| Crystal | Symmetry | Method | Remark | Result |
|---|---|---|---|---|
| tetragonal CaNiN | P42/mmc | r2SCAN | not checked against measurements | squared Drude plasma energy (along a) 24.4 eV²; squared Drude plasma energy (along c) 0.671 eV² |
| cubic Cu2ScAl | Fm-3m | r2SCAN | not checked against measurements | squared Drude plasma energy 26.6 eV² |
| PtAg3 | Pm-3m | r2SCAN | not checked against measurements | squared Drude plasma energy 51.1 eV² |
| tetragonal Ti2Rh | I4/mmm | r²SCAN + SOC | not checked against measurements | squared Drude plasma energy (along a) 18.7 eV²; squared Drude plasma energy (along c) 10.4 eV² |
| RhB | P63/mmc | RPBE | not checked against measurements | squared Drude plasma energy (along a) 19.3 eV²; squared Drude plasma energy (along c) 25.3 eV² |
| D022 HfGa3 | I4/mmm | PBEsol | not checked against measurements | squared Drude plasma energy (along a) 30.8 eV²; squared Drude plasma energy (along c) 25.3 eV² |